DFT results

DFT-PBE gives hexagonal GeSiO4 (space group No. 186) an a of 5.463 angstrom, a c of 8.915 angstrom, a density of 2.374 g/cc and an average nearest-neighbour interatomic distance of 1.635 angstrom. rVV10 predicts that rhombohedral CdSiSeTe2 (space group No. 160) (-3.6% equibiaxial strain in (0001)) has an a of 3.758 angstrom, a c of 31.89 angstrom, a density of 6.064 g/cc, an average nearest-neighbour interatomic distance of 2.788 angstrom, a minimum first-shell coordination distance d_min of Se of 2.703 angstrom and a longest Se bond length in the first coordination shell of 2.910 angstrom. DFT-PBEsol predicts that monoclinic Au10CdSn (space group No. 5) (+1.5% equibiaxial strain in (001)) has an a of 10.15 angstrom, a b of 5.222 angstrom, a c of 8.546 angstrom, a density of 16.92 g/cc, an average nearest-neighbour interatomic distance of 2.832 angstrom and a minimum first-shell coordination distance d_min of Cd of 2.825 angstrom. DFT (r2SCAN) gives ThB2C (space group R-3m) an a of 6.700 angstrom, a c of 11.49 angstrom, a density of 8.890 g/cc and an average nearest-neighbour interatomic distance of 1.780 angstrom. In experiments on it, a = 6.7 Å.